First-principles data

Compound	Symmetry	System	Method	Remark	Result	expt.
CdInAlO4	R3m	+2% uniaxial strain along [0001]	GGA-PBE	-	volume 12.8 Å³/atom	-
NdOCl	Cmme	constrained to the NdOBr lattice	GGA-PBEsol	-	mean distance to the nearest neighbour 2.588 Å; mean distance from the Cl site to its 18 nearest neighbours 3.531 Å	-
TiRu2Al	Fm-3m	on the lattice of TiNi2Al	r²SCAN	-	computed band gap 0.00 eV	-
BaPbS2	R-3m	-	SevenNet-0 (machine-learned potential)	-	bulk modulus 47 GPa	-
ilmenite NiTiO$_{3}$	R-3	+1.2% [1-100] uniaxial strain	rigid-ion Morse (force field)	-	energy relative to the unstrained cell 1.191 meV/atom; uniaxial stress, positive in tension 3.074 GPa	-
La$_{3}$ScO$_{6}$	P3m1	-	r²SCAN	-	computed smallest direct gap 3.929 eV	-
GaN	P63/mmc	-	LDA	-	mean electronic relative permittivity 8.572	GaN (P63mc): electronic permittivity 5.5
TiPtSi$_{2}$	P2$_{1}$/m	+2.25% equibiaxial strain in (001)	GGA-PBEsol	-	computed band gap 0.00 eV	-
ZrTaSe2Te2	P2/m	-	GGA-PBE	-	volume 28.6 Å³/atom	-
HfSi$_{3}$O$_{8}$	P3	under 1.5 GPa pressure	LAK	-	computed band gap 5.22 eV	-
Sc$_{5}$In$_{2}$N$_{7}$	R-3m	+2.25% equibiaxial strain in (0001)	r²SCAN	-	hole mass (harmonic mean over directions) 0.587 m_e	-
ReCrO$_{4}$	Immm	+0.75% [001] uniaxial strain	GGA-PBE	-	net moment 0.01 μB/atom	-
ordered Mg$_{0.5}$Cd$_{0.5}$S$_{0.5}$Te$_{0.5}$	P3m1	+1% equibiaxial strain in (0001)	GGA-PBE	-	volume 30.0 Å³/atom	-
CdZnSe2	P3m1	-0.5% biaxial strain in the (0001) plane	GGA-PBEsol	without LO-TO splitting	top optical phonon 211 cm-1	-
Mo4STe7	Cm	+2% biaxial strain in the (001) plane, other dimensions held	rev-vdW-DF2	doubtful	energy relative to the unstrained cell 5.353 meV/atom	-
ordered Ge$_{0.5}$Si$_{0.5}$O$_{2}$	Cmmm	+0.75% [100] uniaxial strain	PBE0@PBE	-	computed smallest direct gap 5.759 eV	-